MS1 predicts that V2IrRh [Cmmm] (1/1 superlattice) has a D(E) averaged from about 0.4 eV below to about 0.4 eV above EF of 0.631 states/eV per atom.

r²SCAN+D3(BJ) gives SnSeS [P3m1] (3/3 superlattice) an average volume per atom of 24.6 Å³/atom.

AM05 predicts that NaAgCdSe2 [P3m1] has a formation energy per atom of -0.57 eV/atom.

AM05 gives Co4CuAg [P4/mmm] (1/1 superlattice) a net magnetization of 1.02 μB per atom.